Calculated properties

amorphous InGaZnO4 (cooled at 3 K/ps), Zn atom (neighbours O at 1.94, 1.96 and 2.07 Å; H at 1.62 Å; nearest metal Zn at 2.67 Å; 1.62 Å from the defect) at interstitial H (charge -1; as H on metal; nearest metals Zn at 1.6 Å, Zn at 1.7 Å, Ga at 2.7 Å, In at 2.9 Å and In at 3.3 Å)
functional: LAK ΔSCF on r2SCAN geometries
remark: not checked against measurements; a learned potential made the glass; usually not the lowest form at this charge; without the cell's charged background, about 0.2 eV higher per unit of positive charge
core-level Zn 2p binding-energy shift (relative to its element's mean in the defect-free film): 0.12 eV

bare ruthenium(0001), reaction HfCp(OMe)3 → Hf(C5H5)(OMe)2* + OMe* (HfCp(OMe)3 = (cyclopentadienyl)trimethoxohafnium) at a full inhibitor layer of acetic acid (bound by AcOH → C2H3O2* + ½ H2; 7.6 per nm²), less one molecule per cell,, simulation cell cross-section 1.57 nm²
functional: r2SCAN+rVV10
remark: an unconfirmed saddle; the inhibitors move aside, over an unknown barrier
Bader charge of the reacting Ru atom at the transition state: 0.06 e
Bader charge of the reacting Hf atom at the transition state: 2.53 e
Bader charge of the reacting O atom at the transition state: -1.12 e

baddeleyite-type HfO2, C interstitial (C_i), overall spin moment 0 μB when the defect charge is +2, 1 μB when it is +1
functional: DD-r2SCAN
remark: such barriers missed their lab check, and real ones can be far lower
Marcus capture barrier (electron capture at charge +2): 0.18 eV

beta-Si3N4 in P63/m, Ti on Si's site, neutral, 1e20 defects/cm³, averaged over directions
functional: PBEsol (partly with r2SCAN force constants) + T-matrix and Boltzmann transport
remark: the same calculation in r2SCAN missed its lab check; this method makes the pure crystal's conductivity far too high
lattice thermal conductivity at 300 K (free paths limited by boundaries to 20 nm): 17.8 W/(m K)
lattice thermal conductivity at 300 K (free paths limited by boundaries to 100 nm): 34.7 W/(m K)
lattice thermal conductivity at 300 K (free paths limited by boundaries to 1000 nm): 60.4 W/(m K)

reaction Mo(NH2)Cp2* → Mo(NH2)(Cp)* + (Cp)* on Mo/N-terminated β-Mo2N(001)
functional: RPBE//rev-vdW-DF2
remark: this method puts whole depositions too far uphill
reaction energy (each species adsorbed separately): -0.71 eV

amorphous In2O3 with one added water molecule (intact or forming two hydroxyl groups), at a site beside a void where it rests at charge 0 as two hydroxyls, with O bonded to In at 2.20 Å, In at 2.23 Å, and O bonded to In at 2.20 Å, In at 2.35 Å, In at 2.42 Å
functional: HISS
remark: a learned potential made the glass; not checked against measurements, and a related check on crystals missed; one site in one model
energy as two hydroxyls less that as the whole molecule: -0.60 eV

amorphous oxide with a metal composition of In:Ga:Zn = 1:1:4, O atom (bonded to 3 In and 2 Zn; to 3 In and 1 Zn without the defect; 3.17 Å from the defect) at an O vacancy holding one H (charge -1; as H on metal; the missing O was bonded to 1 In and 2 Zn; nearest metals Zn at 1.9 Å, Zn at 1.9 Å, In at 2.5 Å, Zn at 3.0 Å and Ga at 3.1 Å)
functional: r2SCAN
remark: not checked against measurements; a learned potential made the glass; metals trap two of the electrons, and in HSE06 such forms are almost never as stable as charge +1; includes a lasting rearrangement of the glass; without the cell's charged background, about 0.2 eV higher per unit of positive charge; with the core hole its sign may differ
initial-state O 1s binding-energy shift (relative to its element's mean in the defect-free film): -0.13 eV
initial-state O 1s binding-energy shift (relative to the same atom without the defect): -0.19 eV

CH3CCHCCH2 adsorbed on Al/Rh-terminated RhAl(110)
functional: optB88-vdW//rev-vdW-DF2
remark: the same calculation in rev-vdW-DF2 missed its lab check
formation energy (against CH4(g) and H2(g)): 4.95 eV

gas-phase dissociation PH2(OEt) → PH(OEt) + H
functional: CCSD(T)//ωB97X-D3(BJ)
remark: not checked against measurements
bond dissociation energy at 0 K: 3.31 eV

bare (010) surface of β-Ga2O3, ligand transfer O* + NbF5 → O-NbF4* + F*, which hands F to a top Ga atom (originally bonded to 3 O), 1.37 nm^2 surface supercell
functional: ωB97M-V//r2SCAN+rVV10
remark: not checked against measurements; other bonds change too; the surface is metastable, as it has a lower form
reaction energy (from the separated reactants to the product, at the best site found): -4.80 eV

methylated amorphous SiO2 (a model of SiOCH), with 2.8 Si-CH3 and 1.4 OH per nm², reaction O-H* + SiMe3Cl → O-SiMe3* + HCl (SiMe3Cl = chlorotrimethylsilane), 1.45 nm² cell
functional: HSE06-D3(BJ)//r2SCAN+rVV10
remark: not checked against measurements; one patch of a glass that a learned potential made; the slab may have a lower form
reaction energy (from the separated reactants to the adsorbed products): -0.72 eV
reaction energy (from the separated reactants to the separated products): -0.36 eV
desorption energy of the gaseous product: 0.36 eV

one added water molecule (whole or as two hydroxyls) in amorphous In-Ga-Zn oxide (In:Ga:Zn = 3:2:1), at a site beside a void where it rests at charge 0 as two hydroxyls, with O bonded to Ga at 1.96 Å, In at 2.11 Å, and O bonded to Ga at 2.01 Å, Zn at 2.15 Å, In at 2.28 Å, Fermi level at the conduction band minimum, against water vapour
functional: HSE06
remark: a learned potential made the glass; not checked against measurements, and a related check on crystals missed; without dispersion; one site in one model
formation energy (charge 0): -1.20 eV

polar orthorhombic (Pca21) ZrO2 with Ga on 12.5% of the cation sites and compensating vacancies on 3.12% of the O sites, (001) film at 0% biaxial strain, one quasi-random Zr28Ga4O62 cell
functional: r2SCAN+rVV10
remark: the polar phase is strongly distorted
density: 5.894 g/cm³
effective polar phonon frequency: 246 cm-1

β-ZrF4(100) with one added ZrF4 unit, reaction ZrCl3* + F* + SiCl4(g) → ZrCl4* + SiFCl3(g) at the added Zr atom (originally bonded to 6 F), 1.54 nm^2 surface supercell
functional: RPBE//r2SCAN+rVV10
remark: not checked against measurements; a state may be metastable
reaction energy of the ligand's uptake: -0.50 eV

GdScO3 perovskite, relaxed to zero stress, Pnma symmetry, referred to the pseudocubic cell with a ≤ b ≤ c
functional: LDA
remark: the same calculation in PBEsol on the r2SCAN+rVV10 structure missed its lab check
optical permittivity along a: 4.68
optical permittivity along b: 4.95
optical permittivity along c: 4.95

gas-phase dissociative ionization e⁻ + i-C3F7OCH3 → (CF3)2CFOCH2⁺ + H + 2 e⁻, parent molecule: heptafluoroisopropyl methyl ether
functional: ωB97M-V//ωB97X-D3(BJ)
thermochemical threshold energy at 0 K: 12.13 eV

MFM capacitor of tetragonal (P4mm) BaTiO3 (001) with its Ir-terminated IrAl(001) top and bottom electrodes shorted, abrupt interfaces, CsCl-type IrAl strained to match a single-domain, BaO-terminated film of 17 cation planes
functional: r2SCAN+rVV10
remark: not checked against measurements; the electrode is strained by up to 6.2%; carriers spilled into the film in r2SCAN+rVV10, so barriers and fields reflect a pinned band edge, not the interface
out-of-plane zero-field polarization of the structure in the film's middle: 41.6 μC/cm²
electric displacement field in the film's middle: 43.1 μC/cm²

H_i point defect near the interface of a-SiO2 on a-InGaZnO4, host a-InGaZnO4, depth from interface 2: 6.0 Å, bonded neighbors: 1 O at q = +1, 1 In and 1 Zn at q = -1
functional: HISS
remark: one site in one model; one charge is only metastable; the glass itself may hold the carrier; not converged with the cell's size; the same calculation in HSE06 missed its lab check
transition level above valence band of amorphous InGaZnO4 (+1/-1): 4.26 eV

perovskite SrTiO3:La,Al (1 La_Sr + 1 Al_Ti per 4 f.u.), lowest arrangement found, (111) film at -2% biaxial strain, space group P1, pseudocubic axes a ≤ b ≤ c, single domain at 0 K and fixed strain
functional: r2SCAN+rVV10 with its own Born charges and ε∞
remark: this method missed its lab check; for one orientation of the dopants; the cell is polar, so this may be a frozen ferroelectric's response; omits the quantum motion that keeps real SrTiO3 non-polar
static permittivity along a: 56.7
static permittivity along b: 86.6
static permittivity along c: 43.4

Sc(CH3C(CH2)CH3)Cp2 adsorbed on Al/Sc-terminated Al3Sc(111)
functional: r2SCAN+rVV10//rev-vdW-DF2
remark: the same calculation in rev-vdW-DF2 missed its lab check; some starts fell apart, so it may be short-lived
formation energy (against Sc(s), CH4(g) and H2(g)): 12.86 eV

isolated Tc⁰–Cs⁰ atom pair, lowest electronic state found, relative to the separated-atom limit
functional: scalar-relativistic ωB97M-V
remark: not checked against measurements
interaction energy (1.4 Å apart): 51.72 eV
interaction energy (1.5 Å apart): 33.88 eV
interaction energy (1.6 Å apart): 21.87 eV
interaction energy (1.8 Å apart): 8.538 eV
interaction energy (2 Å apart): 2.905 eV
interaction energy (2.2 Å apart): 0.818 eV

zinc-blende SiGe in F-43m, interstitial Si, an ordered alloy, charge +1, spin 1/2, about C1 symmetry, nucleus: Si with 1 Si at 2.34 Å and 3 Ge at 2.40 to 2.41 Å, 3.39 Å from the atom with the most spin
functional: HSE06
remark: this charge is never the stable one; sensitive to the k-mesh
net spin on the atom (in its Voronoi cell): 0.026 electrons
net s spin on the atom (in its PAW sphere): 0.003 electrons
net p spin on the atom (in its PAW sphere): 0.001 electrons
net d spin on the atom (in its PAW sphere): 0.003 electrons

clean NiAl(110), F atom (bonded to W, and to Al of the surface; F-W 2.07 Å, F-surface Al 1.86 Å; one of 2 alike) of intact adsorbed WF6, adsorbate coverage of 1.08 per nm²
functional: RPBE ΔSCF on r2SCAN+rVV10 geometries
remark: not checked against measurements; partly dissociated, with a bond stretched by over 18%; may be in another magnetic state; at best metastable, as a reacted form is lower
core-level F 1s binding-energy shift (relative to F bonded to W in gaseous WF6, after adding the adsorbate-free surface's work function): -3.40 eV

gas-phase reaction MoF6 + Si(NH2)4 → Mo(NH2)F5 + SiF(NH2)3, second reactant: a molecular model of an amino group; surface modeled: silicon nitride
functional: ωB97M-V//ωB97X-D3(BJ)
remark: not checked against measurements
reaction enthalpy at 298 K: -66.1 kJ/mol
Gibbs energy of reaction at 100 °C and 1 bar: -79.9 kJ/mol
Gibbs energy of reaction at 200 °C and 1 bar: -83.4 kJ/mol
Gibbs energy of reaction at 300 °C and 1 bar: -86.8 kJ/mol
Gibbs energy of reaction at 400 °C and 1 bar: -90.2 kJ/mol